Calculated properties

Ca-substituted polar orthorhombic ZrO2 with Ca on 3.12% of cation sites and 1.56% of the O sites vacant to compensate it, biaxially strained (0%) (001) film, one Zr31CaO63 special quasi-random supercell, monodomain state, direction 1 the long axis and direction 3 the polar axis, with P measured from fluorite by DFT-r2SCAN (remark: not checked against measurements) -> elastic tensor component C11 342 GPa, elastic tensor component C22 373 GPa, elastic tensor component C33 373 GPa, elastic tensor component C23 125 GPa, elastic tensor component C13 105 GPa, elastic tensor component C12 134 GPa